## Sc4O3SeS2 (space group C2, #5)
r2SCAN results
energy of formation: -2.72 eV/atom